Calculated properties

- beta-silicon nitride, (0001)-oriented surface, film 5.9 angstroms in thickness: LDA ionization energy 6.4 eV
- InLuNiZn in F-43m, no. 216: PET-OMat-S (machine-learned potential) polycrystalline shear modulus in the Voigt-Reuss-Hill approximation 33.40 GPa, VRH Young's modulus 89.16 GPa, C11 112.8 GPa, C12 78.53 GPa, C44 52.07 GPa, VRH Poisson's ratio 0.335
- O3PdSr2, thin film exposing the (001) face, roughly 13 angstroms thick: rev-vdW-DF2 ionization energy 3.1 eV
- Au2Na in Fd-3m, no. 227, Au-site Ga (Ga(Au)), on 1 of 16 sublattice sites: PBE lattice parameter along the a axis 7.915 Å, avg. dopant–NN distance (6 neighbors) 2.680 Å, ΔV/V (per-atom volumes) -0.798 %
- GeNa4O6Si in Cm, no. 8: PBE0 calculated energy band gap 5.7 eV
- germanium nitride (Ge3N4), thin film exposing the (0001) face, ~8 Å thick, outermost N replaced by Sb: PBE EA 4.4 eV
- wolframite-type manganese molybdate in P2/c, no. 13, Mn-site Fe (Fe(Mn)), on 1 of 4 sublattice sites: vdW-DF-C09 (remark: not the ground state; doubtful: it includes the strain energy of another functional's geometry) substitutional energy 1.0 eV
- NbWS2Se2 in Cm: GFN1-xTB (tight binding) density of states within about 0.4 eV of the Fermi energy 0.650 states/eV per atom
- PdSeS in Pca21: rev-vdW-DF2 ΔH_f -0.3 eV per atom
- hafnium titanate (HfTiO4) in P2/c, no. 13: BLYP volume per atom 13 Å³ per atom
- CaF6Sr2 in P-3m1, no. 164, (11-20)-oriented surface, film 5.9 angstroms in thickness: HSE06@PBE calculated minimum direct band gap 7.283 eV
- GeRu in Pm-3m, no. 221, neutral Ru on the Ge site (Ru(Ge)), supercell size: 32 atoms, chemical potential limit: Ru-rich: PET-OMat-S+D3(BJ) (machine-learned potential) E_form 1.3 eV
- LaBO3 in Pnma, (010) surface, 5.1 Å film: PBE+D3 EA 2.3 eV
- arsenic triselenide (As2Se3), ultrathin sheet: HSE06 EA 3.5 eV
- BrClN2Ti2 in Pmm2, no. 25, ultrathin sheet, N = 3 layers: PBE+D3(BJ) (remark: doubtful) ionization energy 5.6 eV
- 2H-tantalum disulfide in P63/mmc, no. 194, neutral vacancy on the S sublattice (V(S)), 24 atoms/cell: PBE (remark: doubtful) density of states within about 0.4 eV of the Fermi energy 0.492 states/eV per atom